According to dielectric-dependent PBE0, amorphous Ga0.6Lu0.4O1.5 on 4H-SiC (remark: a learned potential made the glass) has a calculated insulator band gap of 5.097 eV.

At the r2SCAN+rVV10 with HSE06 band edges level, hexagonal MgB$_2$(10-11)/half-Heusler LiZnN(110) (remark: this method failed a lab check: a barrier's change between two metals on one substrate) shows an n-SBH of 0.12 eV and a p-SBH of 1.78 eV.